First-principles data

monoclinic IrAsTe (P2₁/c, no. 14) by PBEsol -> mean atomic volume 20.3 Å^3/atom